Task: estimate the ωB97M-V/C-PCM//B3LYP-D4 result for the wet-etch step in which HF and H3O⁺ cleave the Si-O bond of Si(CH2NH2)(OH)2-OSiH3, a cluster representing a low-κ film or a silane monolayer, in aqueous solution (1 M pre-complexed etchant, +3 explicit H2O, associative route) (remark: this method missed its lab check).
Answer: Gibbs energy barrier at 25 °C (largest rise from the reactants or any minimum reached first) 30.8 kJ/mol and log10 of the Eyring rate per bond in s⁻¹ (25 °C, 1 mol/L of preassociated etchant) 7.4

Task: estimate the PBE0-D3(BJ)/SMD//B3LYP-D4 result for F⁻-induced rupture of the Si–Si bond in the model SiGe cluster Si(OH)3-Si(SiH3)(GeH3)2 in water (3 additional explicit H₂O, etchant at 1 mol L⁻¹, associative reaction path) (remark: this method missed its lab check).
Answer: Gibbs energy barrier at 25 °C (largest rise from the reactants or any minimum reached first) 44.0 kJ/mol and log10 of the Eyring rate per bond in s⁻¹ (25 °C, 1 mol/L of etchant) 5.1

Task: estimate the ωB97M-V/C-PCM//B3LYP-D4 result for Si–Si bond oxidation in Si(SiH3)3-SiH3 (Si cluster model) by aqueous ClO⁻ (stepwise oxidation mechanism, 3 additional explicit waters, etchant concentration 1 mol/L) (remark: this method missed its lab check; only the oxidant's O transfer was searched, and its Cl transfer may be much faster).
Answer: Gibbs energy barrier at 25 °C (largest rise from the reactants or any minimum reached first) 52.0 kJ/mol and log10 of the Eyring rate per bond in s⁻¹ (25 °C, 1 mol/L of etchant) 3.7

Task: estimate the PBE0-D3(BJ)/SMD//B3LYP-D4 result for the aqueous oxidation of the Si-Si bond of SiH2(NH2)-SiH3 (a cluster model of silicon-rich nitride) by HO2⁻ (3 further explicit waters, etchant at 1 mol/L, an alternative to the lowest path found, multistep oxidation) (remark: this method missed its lab check).
Answer: Gibbs energy barrier at 25 °C (largest rise from the reactants or any minimum reached first) 43.6 kJ/mol